Simulation summary

crystal; symmetry; system; theory; remark; result
Ru(10-15) (stepped surface) with O on one top-plane Ru site; -; O moves off-site on relaxation; r2SCAN+rVV10 on rescaled rev-vdW-DF2 geometries; the same calculation in rev-vdW-DF2 missed its lab check on pure metals; "substitution energy ΔE_sub (O reservoir: H2O gas minus H2, Ru reservoir: solid Ru) 0.19 eV; segregation energy relative to the equivalent site 3.9 Å below the surface (negative if this site is favored) -3.51 eV"
wurtzite AlN co-doped with B (16.7% of cation sites) and Y (16.7% of cation sites); -; fully relaxed Al32B8Y8N48 supercell, one special quasi-random structure; r2SCAN+rVV10; -; "crystallographic density 3.697 g/cm³; effective polar phonon wavenumber perpendicular to c 558 cm^-1; effective polar phonon frequency parallel to c 505 cm^-1"
CaNi2Ge2; I4/mmm; (001) top surface, current in that plane and perpendicular to [100], single crystal with fully diffuse surfaces; r2SCAN + a Boltzmann size-effect model; "not checked against measurements; its bulk resistivity comes from a calculation that missed its lab check"; "thin-film resistivity at 295 K and 5 nm thickness 26.9 uOhm cm; thin-film resistivity at 295 K and 10 nm thickness 23.4 uOhm cm; thin-film resistivity at 295 K and 20 nm thickness 21.5 uOhm cm"
anatase TiO2; -; (100) film at +0.5% biaxial strain, space group Imma; r2SCAN+rVV10; not checked against measurements; "average Ti bond length 1.948 Å; minimum bond length around Ti 1.925 Å; effective coordination number of Ti 6; Δr_max(Ti) from the ideal site 0.01 Å; Δr_max(O) from the ideal site 0.01 Å"